DFT results

* bare (0001)-oriented ruthenium surface, O atom (bonded to Mo, and to Ru of the surface; one of 2 alike) of intact adsorbed MoO2Cl2, adsorption density 0.99 nm⁻²: r²SCAN+rVV10 (remark: partly dissociated, with a bond stretched by over 18%; at best metastable, as a reacted form is lower) O–Mo bond length 1.79 Å, O–Ru(surf) bond length 2.08 Å, vertical position with respect to the top non-H surface atom prior to adsorption 2.2 Å